a-GaZnO (Ga:Zn = 1:5), O atom (bonded to 4 Zn; 2.81 Å from the defect) at an O vacancy (charge 0; the missing O was bonded to 2 Ga and 1 Zn; nearest metals Ga at 1.4 Å, Ga at 1.6 Å, Zn at 1.7 Å, Zn at 3.3 Å and Zn at 3.4 Å) by r²SCAN (remark: such values missed their lab check; a learned potential made the glass) → oxygen-17 quadrupolar coupling C_Q 1.64 MHz, asymmetry ηQ of the quadrupole coupling tensor 0.49
adsorbed B2 on Al-terminated θ-CuAl2(001) by rev-vdW-DF2 → net adsorbate charge (Bader partitioning of the electron density) -2.77 e, work-function difference between the surface with and without the adsorbate, one adsorbate per 1.46 nm² 0.34 eV, largest harmonic frequency of the adsorbed species 1185 cm^-1
B3 aluminum arsenide, Pb atom occupying an Al lattice site (Pb_{Al}) by DD-RSH-CAM (remark: a lower state may be missing; a further charge may be stable; this method missed its lab check) → max. stable charge state q 1 e, lowest stable charge state -1 e
amorphous multicomponent oxide with In, Ga and Zn cations in a mole ratio of 1:2:1, Ga atom (bonded to 4 O; 2.55 Å from the defect) (the higher in coupling of 2 such) at interstitial H (charge +1; as a hydroxyl; nearest metals Ga at 2.5 Å, Ga at 2.5 Å, In at 2.6 Å, Ga at 2.9 Å and Ga at 3.3 Å) by r²SCAN (remark: such values missed their lab check; a learned potential made the glass) → C_Q(⁷¹Ga) 21.9 MHz, asymmetry ηQ of the quadrupole coupling tensor 0.48
amorphous multicomponent oxide with In, Ga and Zn cations in a mole ratio of 1:3:2, O atom (bonded to 1 In and 3 Zn; 3.47 Å from the defect) at interstitial H (charge -1; as a hydroxyl; nearest metals Ga at 2.4 Å, Zn at 2.5 Å, In at 3.1 Å, Ga at 3.4 Å and Zn at 3.7 Å) by r²SCAN (remark: such values missed their lab check; a learned potential made the glass; it may ionize in a larger cell; metals trap two of the electrons, and in HSE06 such forms are almost never as stable as charge +1) → oxygen-17 quadrupolar coupling C_Q -2.80 MHz, asymmetry ηQ of the quadrupole coupling tensor 0.32
Hf–O bond-breaking step in the wet etching of HfO2 (modeled by the Hf(OH)3-OHf(OH)3 cluster) by CH3COOH(aq), microsolvated by 3 extra waters, 1 mol/L etchant, metal binds the entering ligand first by LC-ωPBE-D3(BJ)/SMD//B3LYP-D4 (remark: this method missed its lab check; the metal has fewer neighbors than in many solids, so may react far more easily than its film; the metal may hold too few waters; ωB97M-V's barriers on metals are below measured ones; forms with a further bridge, which can be much lower, were left out) → largest free energy barrier at 25 °C measured from the reactants or any preceding minimum 54.3 kJ/mol, per-bond log10 TST rate (rate in s⁻¹) for 1 M etchant at T = 25 °C 3.3
zircon-type hafnium silicate, H in an interstitial position neighboring a F atom occupying an O lattice site (H_{i}–F_{O}), charge 0, atom: F with 1 Si at 2.10 Å, 2 Hf at 2.17 to 2.25 Å and 6 O at 2.35 to 2.72 Å, part of the defect by r2SCAN ΔSCF (remark: such values missed their lab check, which had only other elements) → F 1s XPS chemical shift vs. F on the O site (q = +1) -3.08 eV, initial-state F 1s binding-energy shift with respect to the F_O defect with charge +1 -2.58 eV, final-state relaxation contribution to the F 1s BE shift (reference: F on the O sublattice at charge +1) -0.50 eV
gas-phase dissociative electron attachment e⁻ + RuMeF3 → RuF3 + CH3⁻ by CCSD(T)//ωB97X-D3(BJ) (remark: not checked against measurements; a ground state's spin is unsure) → thermochemical onset at 0 K 2.04 eV
gaseous MoPhF5, name: pentafluoro(phenyl)molybdenum by ωB97X-D3(BJ) → Hirshfeld charge of the molybdenum atom 1.05 e, Hirshfeld charge on the phenyl ligand 0.00 e, least positive Hirshfeld charge at a single F center -0.22 e, highest q_Hirshfeld among the F atoms -0.21 e
amorphous multicomponent oxide with In, Ga and Zn cations in a mole ratio of 2:2:1, In atom (bonded to 5 O; 2.78 Å from the defect) at interstitial H (charge -1; as a hydroxyl; nearest metals In at 2.6 Å, Ga at 2.7 Å, In at 2.8 Å, In at 2.9 Å and In at 2.9 Å) by HSE06 on r2SCAN geometries (remark: such values missed their lab check, which had only other elements; a learned potential made the glass; the structure isn't a minimum in HSE06; metals trap two of the electrons, and in HSE06 such forms are almost never as stable as charge +1; includes a lasting rearrangement of the glass) → C_Q(¹¹⁵In) 283 MHz
Mo(110): cyclo[CCHCHCH(O)CHCH]* → cyclo[CCCHCH(O)CHCH]* + H* by harmonic transition-state theory on rev-vdW-DF2 (remark: this method missed its lab check on barriers) → base-10 logarithm of the forward reaction rate constant in s⁻¹ at 200 °C 10.0, base-10 logarithm of the forward reaction rate constant in s⁻¹ at 300 °C 10.5, base-10 logarithm of the forward reaction rate constant in s⁻¹ at 400 °C 10.9, 300 °C reverse rate constant per site at unit coverages, log10(k/s⁻¹) 4.8
GaF3(01-12) surface at its five-coordinated site, ligand transfer F* + Al(CH3)3 → CH3* + AlF(CH3)2, which hands CH3 to a top Ga atom (originally bonded to 5 F), surface area of 2.01 nm² per cell by r2SCAN+rVV10 (remark: not checked against measurements) → net reaction energy including product desorption, relative to the separated reactants -0.55 eV, ΔE from separated reactants to adsorbed products, prior to desorption -2.56 eV, E_des(product) 2.01 eV